Computed values

harmonic transition-state theory on r2SCAN+rVV10//rev-vdW-DF2 run on the reaction SiCl3CH2CHCH2* → CH2CHCH2* + SiCl3* on Si-terminated CoSi2(111) (remark: the same calculation in rev-vdW-DF2 missed its lab check on barriers) finished: log10 of the forward rate coefficient in s⁻¹ at 200 °C = -3.4, log10 of the forward rate coefficient in s⁻¹ at 300 °C = -0.4, log10 of the forward rate coefficient in s⁻¹ at 400 °C = 1.7, log10 kb (s⁻¹ per site, unit coverages) at 300 °C = -9.4, log10 of the reactive sticking coefficient at 300 °C = -12.3
harmonic transition-state theory on RPBE//rev-vdW-DF2 run on decomposition of adsorbed CH2NH to adsorbed CH2 and adsorbed NH on the Mo(110) surface finished: log10 of the forward rate coefficient in s⁻¹ at 200 °C = 5.7, log10 of the forward rate coefficient in s⁻¹ at 300 °C = 7.1, log10 of the forward rate coefficient in s⁻¹ at 400 °C = 8.0, log10 kb (s⁻¹ per site, unit coverages) at 300 °C = -3.2, log10 of the reactive sticking coefficient at 300 °C = 0.0
harmonic transition-state theory on r2SCAN+rVV10//rev-vdW-DF2 run on the reaction CH3N(CH3)CH2C(CH3)O* → CH3CCH2N(CH3)CH3* + O* on Al/Ni-terminated NiAl(110) (remark: the same calculation in rev-vdW-DF2 missed its lab check on barriers) finished: log10 of the forward rate coefficient in s⁻¹ at 200 °C = 7.6, log10 of the forward rate coefficient in s⁻¹ at 300 °C = 8.6, log10 of the forward rate coefficient in s⁻¹ at 400 °C = 9.4, log10 kb (s⁻¹ per site, unit coverages) at 300 °C = 6.1, log10 of the reactive sticking coefficient at 300 °C = 0.0
harmonic transition-state theory on rev-vdW-DF2 run on reaction Ru(CH2)Cp(CO)2* → RuCp(CO)2* + CH2* on Ru(0001) (remark: this method missed its lab check on barriers) finished: log10 of the forward rate coefficient in s⁻¹ at 200 °C = 12.7, log10 of the forward rate coefficient in s⁻¹ at 300 °C = 12.7, log10 of the forward rate coefficient in s⁻¹ at 400 °C = 12.8, log10 kb (s⁻¹ per site, unit coverages) at 300 °C = 5.3
harmonic transition-state theory on RPBE//rev-vdW-DF2 run on SiCl3N(CH3)2* → SiCl2N(CH3)2* + Cl* on the Si-terminated tetragonal MoSi2(112) surface (remark: the saddle is mainly another motion than the bond's breaking; the reactant is unbound in this method, so this means little) finished: log10 of the forward rate coefficient in s⁻¹ at 200 °C = 1.9, log10 of the forward rate coefficient in s⁻¹ at 300 °C = 3.7, log10 of the forward rate coefficient in s⁻¹ at 400 °C = 5.0
harmonic transition-state theory on r2SCAN+rVV10//rev-vdW-DF2 run on reaction Ti(N(CH3)2)(NH3)* → Ti(HN(CH3)2)(NH2)* on N/Ti-terminated TiN(100) (remark: the same calculation in rev-vdW-DF2 missed its lab check on barriers) finished: log10 of the forward rate coefficient in s⁻¹ at 200 °C = 2.3, log10 of the forward rate coefficient in s⁻¹ at 300 °C = 4.3, log10 of the forward rate coefficient in s⁻¹ at 400 °C = 5.6, log10 kr (s⁻¹) for the reverse reaction at 300 °C = 3.7
harmonic transition-state theory on rev-vdW-DF2 run on the reaction SiFN(CH3)2* → SiN(CH3)2* + F* on Si-terminated C54-TiSi2(111) (remark: this method missed its lab check on barriers) finished: log10 of the forward rate coefficient in s⁻¹ at 200 °C = 5.3, log10 of the forward rate coefficient in s⁻¹ at 300 °C = 6.9, log10 of the forward rate coefficient in s⁻¹ at 400 °C = 7.9, log10 kb (s⁻¹ per site, unit coverages) at 300 °C = 9.2
harmonic transition-state theory on optB88-vdW//rev-vdW-DF2 run on reaction cyclo[C(CCH2)CCHCHCH]* → cyclo[CCCHCHCH]* + CH2C* on Ru/Si-terminated CsCl-type RuSi(110) (remark: the same calculation in rev-vdW-DF2 missed its lab check on barriers) finished: log10 of the forward rate coefficient in s⁻¹ at 200 °C = -3.6, log10 of the forward rate coefficient in s⁻¹ at 300 °C = -0.6, log10 of the forward rate coefficient in s⁻¹ at 400 °C = 1.5, log10 kb (s⁻¹ per site, unit coverages) at 300 °C = 7.0
harmonic transition-state theory on RPBE//rev-vdW-DF2 run on reaction cod* → cyclo[CH2CH2CHCHCH2CHCHCH]* + H* on Al-terminated θ-CuAl2(001), cod: 1,5-cyclooctadiene finished: log10 of the forward rate coefficient in s⁻¹ at 200 °C = -1.8, log10 of the forward rate coefficient in s⁻¹ at 300 °C = 0.6, log10 of the forward rate coefficient in s⁻¹ at 400 °C = 2.3, log10 kb (s⁻¹ per site, unit coverages) at 300 °C = 4.7, log10 of the reactive sticking coefficient at 300 °C = -14.9
harmonic transition-state theory on r2SCAN+rVV10//rev-vdW-DF2 run on the reaction CH2NH2* → CH2* + NH2* on Co(0001) (remark: the same calculation in rev-vdW-DF2 missed its lab check on barriers) finished: log10 of the forward rate coefficient in s⁻¹ at 200 °C = 4.0, log10 of the forward rate coefficient in s⁻¹ at 300 °C = 5.6, log10 of the forward rate coefficient in s⁻¹ at 400 °C = 6.7, log10 kb (s⁻¹ per site, unit coverages) at 300 °C = 3.2
harmonic transition-state theory on RPBE//rev-vdW-DF2 run on *H2O + *I → *HI + *OH on Ni(111) finished: log10(kf/s⁻¹) at 200 °C, per site at unit coverages = -7.4, log10(kf/s⁻¹) at 300 °C, per site at unit coverages = -4.1, log10(kf/s⁻¹) at 400 °C, per site at unit coverages = -1.7, log10 kb (s⁻¹ per site, unit coverages) at 300 °C = 10.8
harmonic transition-state theory on optB88-vdW//rev-vdW-DF2 run on dissociation step *CCC → *C2 + *C on the Si-terminated (110) facet of Mo5Si3 (remark: the same calculation in rev-vdW-DF2 missed its lab check on barriers; the saddle has no imaginary mode on a rigid slab) finished: log10 of the forward rate coefficient in s⁻¹ at 200 °C = -6.1, log10 of the forward rate coefficient in s⁻¹ at 300 °C = -2.8, log10 of the forward rate coefficient in s⁻¹ at 400 °C = -0.5, log10 kb (s⁻¹ per site, unit coverages) at 300 °C = 8.2
harmonic transition-state theory on rev-vdW-DF2 run on CH2C* dissociation to CHC* + H* over ε-TaN(10-11) with N termination (remark: this method missed its lab check on barriers) finished: log10 of the forward rate coefficient in s⁻¹ at 200 °C = 7.4, log10 of the forward rate coefficient in s⁻¹ at 300 °C = 8.4, log10 of the forward rate coefficient in s⁻¹ at 400 °C = 9.0, log10 kb (s⁻¹ per site, unit coverages) at 300 °C = 3.6
harmonic transition-state theory on rev-vdW-DF2 run on the reaction Al(acac)Cl2* → Al(acac)Cl* + Cl* on Al/Sc-terminated Al3Sc(111), acac: acetylacetonate (remark: this method missed its lab check on barriers) finished: log10 of the forward rate coefficient in s⁻¹ at 200 °C = 9.6, log10 of the forward rate coefficient in s⁻¹ at 300 °C = 10.2, log10 of the forward rate coefficient in s⁻¹ at 400 °C = 10.6, log10 kb (s⁻¹ per site, unit coverages) at 300 °C = 10.9, log10 of the reactive sticking coefficient at 300 °C = 0.0
harmonic transition-state theory on optB88-vdW//rev-vdW-DF2 run on splitting of chemisorbed W(C2H5) into a tungsten adatom and adsorbed C2H5 on W(110) (remark: the same calculation in rev-vdW-DF2 missed its lab check on barriers) finished: log10 of the forward rate coefficient in s⁻¹ at 200 °C = 9.4, log10 of the forward rate coefficient in s⁻¹ at 300 °C = 10.0, log10 of the forward rate coefficient in s⁻¹ at 400 °C = 10.4, log10 kb (s⁻¹ per site, unit coverages) at 300 °C = 8.6
harmonic transition-state theory on rev-vdW-DF2 run on reaction RuCl2(CO)3* + Al* → RuCl(CO)3* + AlCl* on Al-terminated RuAl(100) (remark: this method missed its lab check on barriers; a lower minimum lies just before the saddle) finished: log10(kf/s⁻¹) at 200 °C, per site at unit coverages = 13.0, log10(kf/s⁻¹) at 300 °C, per site at unit coverages = 13.1, log10(kf/s⁻¹) at 400 °C, per site at unit coverages = 13.1
harmonic transition-state theory on RPBE//rev-vdW-DF2 run on the reaction Ni(CH2CHCH2)(Cp)* → Ni(Cp)* + CH2CHCH2* on Si-terminated NiSi2(111) (remark: DFT didn't follow the whole path) finished: log10 of the forward rate coefficient in s⁻¹ at 200 °C = 11.2, log10 of the forward rate coefficient in s⁻¹ at 300 °C = 11.7, log10 of the forward rate coefficient in s⁻¹ at 400 °C = 12.0, log10 kb (s⁻¹ per site, unit coverages) at 300 °C = 3.3, log10 of the reactive sticking coefficient at 300 °C = -3.1
harmonic transition-state theory on rev-vdW-DF2 run on dissociation of adsorbed Pt(CH2CHCH2)2 into adsorbed Pt(CH2CHCH2)(CH2CHCH) and an adsorbed H atom on Si-terminated PtSi(011) (axes b < a < c) (remark: this method missed its lab check on barriers; the barrier may be too low, as DFT didn't follow the whole path) finished: log10 of the forward rate coefficient in s⁻¹ at 200 °C = 3.6, log10 of the forward rate coefficient in s⁻¹ at 300 °C = 5.2, log10 of the forward rate coefficient in s⁻¹ at 400 °C = 6.3, log10 kb (s⁻¹ per site, unit coverages) at 300 °C = 2.6, log10 of the reactive sticking coefficient at 300 °C = 0.0
harmonic transition-state theory on r2SCAN+rVV10//rev-vdW-DF2 run on reaction H2* + Cl* → HCl* + H* on Mo/N-terminated β-Mo2N(001) (remark: the same calculation in rev-vdW-DF2 missed its lab check on barriers) finished: log10(kf/s⁻¹) at 200 °C, per site at unit coverages = -4.6, log10(kf/s⁻¹) at 300 °C, per site at unit coverages = -1.3, log10(kf/s⁻¹) at 400 °C, per site at unit coverages = 1.0, log10 kb (s⁻¹ per site, unit coverages) at 300 °C = 12.4
harmonic transition-state theory on RPBE//rev-vdW-DF2 run on the reaction Al(N(CH3)2)Cl* → AlCl* + N(CH3)2* on Al-terminated Al3Ti(110) finished: log10 of the forward rate coefficient in s⁻¹ at 200 °C = 4.0, log10 of the forward rate coefficient in s⁻¹ at 300 °C = 5.7, log10 of the forward rate coefficient in s⁻¹ at 400 °C = 6.8, log10 kb (s⁻¹ per site, unit coverages) at 300 °C = 8.5
harmonic transition-state theory on RPBE//rev-vdW-DF2 run on the reaction CH4* → CH3* + H* on Rh(111) (remark: the reactant is unbound in this method, so this means little) finished: log10 of the forward rate coefficient in s⁻¹ at 200 °C = 2.7, log10 of the forward rate coefficient in s⁻¹ at 300 °C = 4.1, log10 of the forward rate coefficient in s⁻¹ at 400 °C = 5.2
harmonic transition-state theory on optB88-vdW//rev-vdW-DF2 run on reaction Al(CH3CH(CH2)CH3)Cl2* → AlCl2* + CH3CH(CH2)CH3* on Al/Ir-terminated IrAl(110) (remark: the same calculation in rev-vdW-DF2 missed its lab check on barriers; an earlier saddle may be higher) finished: log10 of the forward rate coefficient in s⁻¹ at 200 °C = 11.0, log10 of the forward rate coefficient in s⁻¹ at 300 °C = 11.2, log10 of the forward rate coefficient in s⁻¹ at 400 °C = 11.4, log10 kb (s⁻¹ per site, unit coverages) at 300 °C = 9.6, log10 of the reactive sticking coefficient at 300 °C = 0.0
harmonic transition-state theory on rev-vdW-DF2 run on dissociation of adsorbed CH2N into adsorbed CH2 and N on the Ni/Si-terminated NiSi(111) surface (remark: this method missed its lab check on barriers) finished: log10 of the forward rate coefficient in s⁻¹ at 200 °C = -2.1, log10 of the forward rate coefficient in s⁻¹ at 300 °C = 0.7, log10 of the forward rate coefficient in s⁻¹ at 400 °C = 2.7, log10 kb (s⁻¹ per site, unit coverages) at 300 °C = -0.6
harmonic transition-state theory on rev-vdW-DF2 run on the reaction SiHN(CH3)2* → N(CH3)2* + SiH* on Si-terminated HfSi(210) (axes b < c < a) (remark: this method missed its lab check on barriers) finished: log10 of the forward rate coefficient in s⁻¹ at 200 °C = 3.5, log10 of the forward rate coefficient in s⁻¹ at 300 °C = 5.2, log10 of the forward rate coefficient in s⁻¹ at 400 °C = 6.4, log10 kb (s⁻¹ per site, unit coverages) at 300 °C = 9.3